Calculated properties

A Zn atom (bonded to 4 O; 3.30 Å from the defect) at an O vacancy (charge 0; the missing O was bonded to 1 In and 3 Zn; nearest metals Zn at 1.6 Å, In at 1.7 Å, Zn at 1.8 Å, Zn at 2.8 Å and Zn at 3.3 Å) in amorphous InGaZnO4 was studied in r2SCAN meta-GGA (remark: such values missed their lab check; a learned potential made the glass; includes a lasting rearrangement of the glass), where its ⁶⁷Zn NQCC (C_Q) equals 29.5 MHz and its quadrupolar asymmetry parameter ηQ equals 0.69. Within LAK on r2SCAN geometries, a Zn atom (bonded to 4 O; 2.52 Å from the defect) at an O vacancy holding one H (charge +1; as H on metal; the missing O was bonded to 4 Zn; nearest metals Zn at 1.7 Å, Zn at 2.0 Å, Zn at 2.4 Å, Zn at 2.6 Å and Zn at 3.4 Å) in amorphous ternary oxide containing indium and zinc in a mole ratio of 1 to 3 (remark: such values missed their lab check; a learned potential made the glass; includes a lasting rearrangement of the glass) is found to have a ⁶⁷Zn NQCC (C_Q) of 25.6 MHz.